Simulation summary

With SevenNet-l3i5 (machine-learned potential), we obtain for BaO6ScSrTi (space group F-43m) a formation enthalpy of -2.97 eV per atom.

Calculations on Mg2S3SeZn2 (space group Cmm2) with MACE-MPA-0 (machine-learned potential) yield a formation enthalpy of -1.06 eV per atom.

With HSE06, we obtain for GaHgZr2 (space group P4/mmm) (remark: doubtful: it includes the strain energy of another functional's geometry) a formation enthalpy of -0.45 eV per atom.

Calculations on CSn5 (space group Fmmm) with HSE06 (remark: doubtful: it includes the strain energy of another functional's geometry) yield a formation enthalpy of 0.78 eV per atom.

With r2SCAN, we obtain for Fe4GaHf5 (space group P4/mmm) (remark: doubtful) a formation enthalpy of -0.20 eV per atom.

Calculations on Fe3Pt (space group P2/m) with PET-OMat-S (machine-learned potential) yield a formation enthalpy of -0.06 eV per atom.

Calculations on BiInO7Si2 (space group C2) with MACE-MPA-0 (machine-learned potential) yield a formation enthalpy of -2.34 eV per atom.

Calculations on ordered Ba0.5Sr0.5Zn (space group R3m) with WC yield a formation enthalpy of -0.11 eV per atom.

Calculations on TiW2Ga3 (space group Cmmm) with HSE06 yield a formation enthalpy of -0.02 eV per atom.

Calculations on orthorhombic O4SnW with r2SCAN (remark: doubtful: it includes the strain energy of another functional's geometry) yield a formation enthalpy of -2.03 eV per atom. As measured, O4SnW (phase not stated) has a formation enthalpy of -1163 kJ/mol, or -2.009 eV/atom (298 K).

With HSE06, we obtain for AlCuGa4Te8 (space group P-42m) a formation enthalpy of -0.44 eV per atom.

Calculations on Hf3VCo2Ge3 (space group Amm2) with SevenNet-0 (machine-learned potential) yield a formation enthalpy of -0.63 eV per atom.

Calculations on Br3CsPb (space group I4/mcm) with r2SCAN-L yield a formation enthalpy of -1.56 eV per atom.

With r2SCAN, we obtain for CaCu6LaSc (space group P6/mmm) a formation enthalpy of -0.10 eV per atom.

Calculations on Rb2K2Ag2AsP (space group P1) (P1 order with 50% unlike pairs) with r2SCAN yield a formation enthalpy of -0.46 eV per atom.

Calculations on Sn4Zn4Te3Se5 (space group Cmm2) (Cmm2 order with 42% unlike pairs) with MACE-MPA-0 (machine-learned potential) (remark: doubtful: it includes the strain energy of another functional's geometry) yield a formation enthalpy of -0.39 eV per atom.